Computed values

SrCaTi2O6(100) slab in I-42m, d_slab = 8.1 Å by PBEsol => surface energy γ 1.08 J m⁻²
HfTa2C3(10-10) slab in P-3m1, d_slab = 11.0 Å by MACE-MPA-0 (machine-learned potential) => surface energy γ 3.39 J m⁻²
RuRh(001) slab in C2/m, d_slab = 16.5 Å by r2SCAN+rVV10 (remark: doubtful: it includes the strain energy of another functional's geometry) => surface energy γ 3.11 J m⁻²
ScTe2Sb3Se(11-20) slab in R3m, d_slab = 8.3 Å by r2SCAN+D3(BJ)-ATM (remark: doubtful: it includes the strain energy of another functional's geometry) => surface energy γ -0.02 J m⁻²
C54 TiSi2 in Fddd, (001) surface, 6.4 Å film by PBE => surface energy γ 1.91 J m⁻²
Na2La2Sb2O(100) slab in Imm2, d_slab = 11.7 Å by PBE => surface energy γ 0.55 J m⁻²
Ga3P2As(100) slab in I-4m2, d_slab = 5.8 Å by PBE (remark: doubtful: it includes the strain energy of another functional's geometry) => surface energy γ 0.71 J m⁻²
fcc lanthanum(001) slab, d_slab = 10.3 Å by RPBE (remark: doubtful: it includes the strain energy of another functional's geometry) => surface energy γ 0.62 J m⁻²
rubidium hexafluoroarsenate (RbAsF6) in R-3, (11-20) surface plane, d_slab = 11.4 Å by LAK (remark: doubtful: it includes the strain energy of another functional's geometry) => surface energy γ 0.17 J m⁻²
ScTaPt2(010) slab in Amm2, d_slab = 8.7 Å by PBEsol => surface energy γ 1.88 J m⁻²
Al2AsSb(11-20) slab in R3m, d_slab = 10.5 Å by r2SCAN (remark: doubtful: it includes the strain energy of another functional's geometry) => surface energy γ 0.67 J m⁻²
lithium orthotellurate (Li6TeO6) in R-3, (10-11) surface plane, d_slab = 15.0 Å by PBE => surface energy γ 0.47 J m⁻²
tetragonal germanium disulfide(110) slab in I-42d, d_slab = 5.9 Å by PBEsol => surface energy γ 0.61 J m⁻²
AgAu in P4/mmm, (101) surface, 9.4 Å film by r2SCAN (remark: doubtful: it includes the strain energy of another functional's geometry) => surface energy γ 0.88 J m⁻²
Ga2S2Se(100) slab in Imm2, d_slab = 3.7 Å by LDA (remark: doubtful: it includes the strain energy of another functional's geometry) => surface energy γ 0.44 J m⁻²
anatase-type zirconia(110) slab, d_slab = 7.1 Å by PBEsol => surface energy γ 1.68 J m⁻²; vs experiment: ZrO2 (monoclinic, P21/c): mean surface energy = 1.9 J/m² (surface enthalpy, derived from calorimetric data)
dicobalt boride (Co2B) in I4/mcm, (101) surface plane, d_slab = 6.5 Å by MACE-MPA-0 (machine-learned potential) => surface energy γ 2.69 J m⁻²
lithium cuprate (Li2CuO2) in Immm, (010) surface plane, d_slab = 7.4 Å by PBE => surface energy γ 0.74 J m⁻²
Ge2N2O(010) slab in Cmc2_1, d_slab = 5.8 Å by PBEsol => surface energy γ 1.62 J m⁻²
CoNiCu(010) slab in Imm2, d_slab = 7.0 Å by PBEsol => surface energy γ 2.41 J m⁻²
GaAlP2(11-20) slab in R3m, d_slab = 7.8 Å by PBE+D3 (remark: doubtful: it includes the strain energy of another functional's geometry) => surface energy γ 1.03 J m⁻²
TiSi in Cmmm, (100) surface, 7.2 Å film by PBE (remark: doubtful: it includes the strain energy of another functional's geometry) => surface energy γ 1.52 J m⁻²
B1 indium nitride(001) slab, d_slab = 7.0 Å by SevenNet-l3i5 (machine-learned potential) => surface energy γ 0.62 J m⁻²
Li2CrO3 in C2/c, (001) surface, 4.7 Å film by MACE-MPA-0 (machine-learned potential) => surface energy γ 0.98 J m⁻²
B33 ZrNi in Cmcm, (001) surface, 6.1 Å film by r2SCAN (remark: doubtful: it includes the strain energy of another functional's geometry) => surface energy γ 2.08 J m⁻²
CdSnSb2 in R3m, (11-20) surface, 4.7 Å film by MACE-MPA-0 (machine-learned potential) => surface energy γ 0.28 J m⁻²
alpha-LiBi(110) slab, d_slab = 14.2 Å by PET-OMAD-S (machine-learned potential) => surface energy γ 0.46 J m⁻²
β-mercury sulfide(110) slab, d_slab = 4.2 Å by PET-OMAD-S+D3(BJ) (machine-learned potential) => surface energy γ 0.39 J m⁻²
NiCuAl3 in P3m1, (11-20) surface, 8.1 Å film by PBE (remark: doubtful: it includes the strain energy of another functional's geometry) => surface energy γ 1.34 J m⁻²
ScHf2C3(10-10) slab in P-3m1, d_slab = 8.5 Å by SevenNet-0 (machine-learned potential) => surface energy γ 3.39 J m⁻²
Ta2Se(100) slab in P4/nmm, d_slab = 5.0 Å by MACE-MPA-0 (machine-learned potential) => surface energy γ 1.75 J m⁻²
zircon-type hafnium silicate(110) slab, d_slab = 4.7 Å by PBE => surface energy γ 1.18 J m⁻²